First-principles data

According to r2SCAN on r2SCAN+rVV10 geometries, an O atom (bonded to C, and to Si of the surface; O-C 1.20 Å, O-surface Si 1.95 Å) of intact adsorbed Mo(CO)6 on clean Si(100)-p(2×2) surface with asymmetric dimers (coverage 0.85 per nm²) (remark: at best metastable, as a reacted form is lower; less sure, as electrons probably drifted into a level that the hole pulls down) has a net Bader charge of the core-ionized oxygen atom, core-hole charge included of -0.84 e and a Bader electrons gained by the adsorbate upon core-hole creation (overestimates the charge transfer) of 0.22.
According to ωB97M-V//ωB97X-D3(BJ), MoO$_2$I⁺ → I⁺ + MoO$_2$ in the gas phase (remark: not checked against measurements; includes a large, rough spin-orbit shift) has an energy of dissociation at 0 K of 4.27 eV.